## clean (111) facet of Cu, reaction [C6H6N]* + Ta(NtBu)(NMe2)3 → NMe2* + [C6H6N]Ta(NtBu)(NMe2)2 (Ta(NtBu)(NMe2)3 = (tert-butylimido)tris(dimethylamido)tantalum) at a full inhibitor layer of aniline (bound by aniline → C6H6N* + ½ H2; 5.4 per nm²), lateral cell area: 1.48 nm²
optB88-vdW//r²SCAN+rVV10 results
remark: not checked against measurements; a surface atom is drawn up, over an unknown barrier
ΔE_rxn (separated reactants → adsorbed products): -0.04 eV
overall energy change of reaction from isolated reactants to isolated products: 1.57 eV

## bare W(110), reaction WF6 → WF5* + F* at a full inhibitor layer of bis(dimethylamino)dimethylsilane (bound by SiMe2(NMe2)2 → SiC4H12N* + C2H6N*; 1.3 per nm²), less one molecule per cell,, 1.48 nm² cell
optB88-vdW//r²SCAN+rVV10 results
remark: not checked against measurements; other bonds change too
ΔE_rxn (separated reactants → adsorbed products): -4.03 eV

## wurtzite CoO(0001) with 5.7 bridging OH per nm² (a model of native cobalt oxide), reaction O-[C6H11]* + Hf(NMe2)4 → O-Hf(NMe2)3* + [C6H11]NMe2* (Hf(NMe2)4 = tetrakis(dimethylamido)hafnium) at a full inhibitor layer of 3-hexyne (bound by hexyne + H* → C6H11*; 2.8 per nm²), less one molecule per cell,, lateral cell area: 1.40 nm²
HSE06-D3(BJ)//r²SCAN+rVV10 results
remark: not checked against measurements
ΔE_rxn (separated reactants → adsorbed products): -0.60 eV

## bare TiN(100), reaction Y(MeCp)3 → C18H20Y* + H* (by C-H scission, on the surface's metal atoms; Y(MeCp)3 = tris(methylcyclopentadienyl)yttrium), 1.16 nm² cell
RPBE//r²SCAN+rVV10 results
remark: not checked against measurements
ΔE_rxn (separated reactants → adsorbed products): 1.01 eV

## OH- and H-passivated Si(100)-(2×1) with one of each on every dimer and the OH groups lined up on a single side of the row, reaction O-H* + RuCp2 → O-Ru(C5H5)* + CpH (RuCp2 = bis(cyclopentadienyl)ruthenium), lateral cell area: 1.18 nm²
rev-vdW-DF2//r²SCAN+rVV10 results
remark: not checked against measurements
ΔE_rxn (separated reactants → adsorbed products): 0.45 eV
overall energy change of reaction from isolated reactants to isolated products: 2.05 eV
overall reaction energy, separated reactants to separated products (annealed surface): 1.63 eV
energy required to desorb the gaseous product: 1.61 eV

## a-SiO2 (4.1 OH/nm²), reaction O-[C3H9Si]* + Ta(NtBu)(NMe2)3 → O-Ta(NtBu)(NMe2)2* + [C3H9Si]NMe2 (Ta(NtBu)(NMe2)3 = (tert-butylimido)tris(dimethylamido)tantalum) at a full inhibitor layer of (dimethylamino)trimethylsilane (bound by SiMe3(NMe2) + H* → SiC3H9* + C2H7N; 2.8 per nm²), less one molecule per cell,, lateral cell area: 1.45 nm²
rev-vdW-DF2//r²SCAN+rVV10 results
remark: not checked against measurements; one patch of a glass that a learned potential made; the slab has a lower form
ΔE_rxn (separated reactants → adsorbed products): 0.98 eV
overall energy change of reaction from isolated reactants to isolated products: 0.29 eV

## amorphous MoO3 with an OH density of 4.1 nm⁻², as a model of native Mo oxide, reaction MoCl5 → MoCl4* + Cl* at a full inhibitor layer of acetic acid (bound by AcOH + OH* → C2H3O2* + H2O; 4.1 per nm²), less one molecule per cell,, lateral cell area: 1.46 nm²
rev-vdW-DF2//r²SCAN+rVV10 results
remark: not checked against measurements; a product has no bond to the surface, and might desorb; a structure isn't fully relaxed; may be too low, as electrons probably enter the slab's coarsely sampled conduction band; one patch of a glass that a learned potential made; the reference layer relaxed to a lower form
ΔE_rxn (separated reactants → adsorbed products): -1.28 eV

## a-HfO2 (6.7 OH/nm²), reaction O-[C3H9Si]* + HfCp(OMe)3 → O-Hf(C5H5)(OMe)2* + [C3H9Si]OMe (HfCp(OMe)3 = (cyclopentadienyl)trimethoxohafnium) at a full inhibitor layer of (dimethylamino)trimethylsilane (bound by SiMe3(NMe2) + H* → SiC3H9* + C2H7N; 2.5 per nm²), less one molecule per cell,, lateral cell area: 1.19 nm²
HSE06-D3(BJ)//r²SCAN+rVV10 results
remark: not checked against measurements; one patch of a glass that a learned potential made
ΔE_rxn (separated reactants → adsorbed products): -1.19 eV
overall energy change of reaction from isolated reactants to isolated products: -1.15 eV